Calculated properties

We ran PET-OMat-S (machine-learned potential) on CoFe₂Nb₃Ti₆ (space group Cmmm) and found that its ΔEf is -0.2 eV/atom.
When a Hg₃SeTe₂(010) slab (space group Imm2) (d_slab = 6.8 Å) is calculated with DFT-LDA, the electron affinity χ is 4.5 eV.
We ran DFT-LDA on a neutral O vacancy (5-fold site) in Ca6InO8 (space group Fm-3m) (30-atom cell) and found that its DOS near EF (about ±0.4 eV) is 0.001 states/eV per atom.
We ran HISS on O_N (site 2 of 3) in MoN₃Nb₂ (space group P6̄m2) (1-in-24 replacement) (remark: doubtful: the cells may differ in a second way, such as a distortion that only some of them made, so their differences needn't come from the stated change) and found that its DOS near EF (about ±0.4 eV) is 0.232 states/eV per atom.
We ran PET-OMAD-S (machine-learned potential) on W_Nb in orthorhombic perovskite KNbO₃ (1-in-6 replacement) and found that its substitution energy is 1.8 eV.
We ran BEEF-vdW on a 2D sheet of Mo₂Se₆V (space group Cm) (1-layer slab) and found that its net magnetic moment μ is 0.1 μ_B/atom.
When GaIn₂NSb₂ (space group P3m1) is calculated with DFT (PBEsol), the DOS near EF (about ±0.2 eV) is 0.234 states/eV per atom, the modulus of rigidity (Hill average) is 21.25 GPa, the isotropic Young's modulus in the Voigt–Reuss–Hill (VRH) scheme is 56.57 GPa, the elastic constant C11 is 81.31 GPa, the elastic constant C12 is 40.07 GPa and the elastic constant C13 is 37.96 GPa.
When a (110)-oriented slab of CaPd₅Sc₄ (film thickness ~9 Å, plane indexed on the ordered lattice) is calculated with HSE12s, the theoretical band gap is 0.0 eV.